Calculated properties

Task: estimate the r2SCAN meta-GGA result for a random alloy of Ti0.25Zr0.75B2 (P6/mmm).
Answer: mean separation between nearest-neighbor titanium and boron atoms 2.49 Å and mean separation between nearest-neighbor zirconium and boron atoms 2.52 Å

Task: estimate the r2SCAN meta-GGA result for the (20-1) monoclinic Ba2 Nb6 O21 Te2 surface (C2/m, No. 12) (top layer half a plane of O, then 3 O).
Answer: surface energy γ 0.7 J/m2

Q: What does HSE06 hybrid DFT give for the Nb–vacancy complex (Nb_{Ti}–V_{O}) in rutile (titania) (remark: sensitive to the host's soft mode; Nb_Ti–v_O(+3) may not be converged)?
A: The metastable charge-state transition level (3+/2+) referenced to the VBM is 3.17 eV and the metastable charge-state transition level (3+/2+) under the CBM is 0.22 eV.

Task: estimate the r2SCAN meta-GGA result for the Cl–Nb complex (Cl_{O}–Nb_{Zr}) in m-zirconium oxide.
Answer: metastable charge-state transition level (4+/3+) referenced to the VBM -0.22 eV and metastable charge-state transition level (3+/2+) referenced to the VBM -0.40 eV